Computed values

formula, case, theory, remark, average magnitude of the ⁷¹Ga quadrupole coupling constant C_Q over all Ga atoms [MHz], "mean abs(C_Q) of ⁷¹Ga (11 sites, Ga–O CN = 4) [MHz]"
amorphous 2:1:3 indium-gallium-zinc oxide, "12 Ga atoms, defect-free, quenched sample 7", HSE06 on r²SCAN geometries, such values missed their lab check; a learned potential made the glass, 16.7, 16.4